InAl₃As₄ [I4̄2m]
functional: DFT-PBEsol
remark: without LO-TO splitting
highest phonon wavenumber at q = 0 (without LO–TO splitting): 366 cm^-1

Ag₂PbCl₄ [C2/m]
functional: PET-MAD-S 1.6 (machine-learned potential)
remark: without LO-TO splitting
highest phonon wavenumber at q = 0 (without LO–TO splitting): 224 cm^-1

Li₂InAlSe₄ [I4̄]
functional: DFT-HSE06
remark: without LO-TO splitting
highest phonon wavenumber at q = 0 (without LO–TO splitting): 362 cm^-1

SrPdZn₃ [I4mm]
functional: DFT-PBEsol
remark: without LO-TO splitting
highest phonon wavenumber at q = 0 (without LO–TO splitting): 191 cm^-1

Ag₂S [P2₁2₁2₁]
functional: DFT-r2SCAN
remark: without LO-TO splitting
highest phonon wavenumber at q = 0 (without LO–TO splitting): 244 cm^-1

LaHf2Zn [P4/mmm]
functional: DFT-PBEsol
remark: without LO-TO splitting
highest phonon wavenumber at q = 0 (without LO–TO splitting): 164 cm^-1

Mg₂Zn₃S₄Te [R3m], biaxial ε_∥ = +1.5%, (0001) plane
functional: DFT-PBEsol
remark: without LO-TO splitting
highest phonon wavenumber at q = 0 (without LO–TO splitting): 389 cm^-1

SnGeSi [P3m1], biaxial ε_∥ = -2%, (0001) plane
functional: SevenNet-l3i5 (machine-learned potential)
remark: without LO-TO splitting
highest phonon wavenumber at q = 0 (without LO–TO splitting): 404 cm^-1

Zr₂N₂O [C2/m]
functional: DFT-r2SCAN
remark: without LO-TO splitting
highest phonon wavenumber at q = 0 (without LO–TO splitting): 695 cm^-1

Bi4As2Se3O [Cm]
functional: DFT-PBEsol
remark: without LO-TO splitting
highest phonon wavenumber at q = 0 (without LO–TO splitting): 487 cm^-1

Hg2Zn2STe3 [Pm]
functional: DFT-r2SCAN
remark: without LO-TO splitting
highest phonon wavenumber at q = 0 (without LO–TO splitting): 236 cm^-1

CsLiPdF6 [P312]
functional: DFT-PBEsol
remark: without LO-TO splitting
highest phonon wavenumber at q = 0 (without LO–TO splitting): 596 cm^-1

AgGa₃As₂Se₂ [P4̄m2], biaxial ε_∥ = -1.2%, (110) plane
functional: DFT-PBEsol
remark: without LO-TO splitting
highest phonon wavenumber at q = 0 (without LO–TO splitting): 271 cm^-1

B2 CoAl, +2.4% shear, axes [110] and [001]
functional: MEAM (force field)
remark: without LO-TO splitting
highest phonon wavenumber at q = 0 (without LO–TO splitting): 324 cm^-1

HgNO2 [P21/c], at 1.5 GPa
functional: r2SCAN+D3(BJ)
remark: without LO-TO splitting
highest phonon wavenumber at q = 0 (without LO–TO splitting): 1416 cm^-1

MgAlIn₂ [I4̄m2], biaxial ε_∥ = -1.5%, (001) plane
functional: DFT-r2SCAN
remark: without LO-TO splitting
highest phonon wavenumber at q = 0 (without LO–TO splitting): 207 cm^-1